First-principles data

Rb4K2Kr3Te3 in I4/mmm; HSE; calculated least direct gap: 3.03 eV
TiNb2Br6 (titanium niobium bromide) in P-1; HSE; calculated least direct gap: 1.31 eV
KTlF4 (potassium thallium fluoride) in P4/mmm; r²SCAN; formation energy: -2.4 eV/atom
IrMoO4 in P21; r²SCAN; calculated band gap: 0.4 eV
Rb2AgFeF6 in Fm-3m; HSE; formation energy: -2.5 eV/atom
gamma-TiH in P42/mmc; r²SCAN; volume: 10 Å³/atom
NaBiGe2O6 in R3, compare: mixture; LDA; volume in LDA: 10.35 Å³ per atom; formation energy in LDA: -1.824 eV per atom
Cu2SiTe3 in Imm2; r²SCAN; volume: 26 Å³/atom
CoP2O6 in I4122; GGA-PBE; net magnetic moment: 0.0 μB/atom
KTh2AsSe3 in Cc; r²SCAN; volume: 27 Å³/atom
Li2ZnGeSe4 in I-4; HSEsol; formation energy: -0.9 eV/atom
intermetallic MgNi2Sn4 in I4/mcm; r2SCAN+rVV10; density: 7.03 g/cm³; energy above competing phases: 150 meV/atom; cohesive energy: 3.69 eV/atom; states at Fermi level: 0.42 per eV per atom
CsBePO4 in F-43m; HSE; net magnetic moment: 0.0 μB/atom
intermetallic Na4HgCd2Al in P-4m2, no spin; r²SCAN; formation energy: -0.1 eV/atom
orthorhombic Ti3Sn; r²SCAN; bulk modulus: 117 GPa
Ti2Fe3Al in P63/mmc; r²SCAN; formation energy: -0.3 eV/atom
low-temperature phase MnBi in P63/mmc; r²SCAN; largest atomic moment: 4.13 μB; magnetisation: 0.95 T; size of the spin polarisation at Fermi level: 24 %; lead of parallel spins over the best other order: 98 meV per magnetic atom; vs observed: ordered moment = 3.8 μB (low-temperature phase (LTP), for Mn, low temperature, approximate, neutron scattering), saturation magnetisation = 0.88 T
Y5Au2Sb (yttrium gold antimonide) in I4/mcm; GGA-PBE; density: 7.45 g/cm³; energy above competing phases: 11 meV/atom; cohesive energy: 4.51 eV/atom; states at Fermi level: 0.91 per eV per atom
Sc2BC2 in I4/mmm; r²SCAN; shear modulus: 78 GPa; Young's modulus: 198 GPa
Sr2FeTcO6 (strontium iron technetium oxide) in C2/m; r²SCAN; net magnetic moment: 0.3 μB/atom
BaHfSe2S in Pnma; r2SCAN+rVV10; net magnetic moment: 0.0 μB/atom
Ti3VAlSiC2 in P3m1; r²SCAN; net magnetic moment: 0.0 μB/atom
GaTeI in Pnnm; r2SCANh; calculated least direct gap: 2.46 eV; density: 4.74 g/cm³; energy above competing phases: -31 meV/atom; vs observed: GaTeI (phase not stated): density = 4.75 g/cm³
Hf2TiS6 in P-31m; HSE; calculated band gap: 1.5 eV
Mn3Ni12Rh8B6 in Fm-3m; r²SCAN (remark: the magnetic order is undecided); largest atomic moment: 3.70 μB; magnetisation: 0.61 T; size of the spin polarisation at Fermi level: 4 %
Mo4SiP3 in P-6m2; r²SCAN; shear modulus: 132 GPa; Young's modulus: 330 GPa
Mn2FeO6 (manganese iron oxide) in P2; r2SCAN+U; net magnetic moment: 0.6 μB/atom
BaCu2O2 (barium copper oxide) in Pna21; r²SCAN; density: 5.13 g/cm³; cohesive energy: 4.50 eV/atom
PuNi2Si2 (plutonium nickel silicide) in I4/mmm; r²SCAN; formation energy: -0.7 eV/atom
Ni2O3 (nickel oxide) in R-3c; r²SCAN; largest atomic moment: 1.47 μB; magnetisation: 1.02 T
TlSbF6 in R-3m; HSE; calculated band gap: 6.2 eV
Ti3Ni4Sb4 in P-43m; GGA-PBE; volume: 19 Å³/atom